Calculated properties

compound, space group, functional, remark, volume [Å³ per atom]
LiNaSeO4, I-4, r2SCAN meta-GGA, -, 14.7
GaFe6Mn, P-6m2, DFT (PBEsol), doubtful, 10.8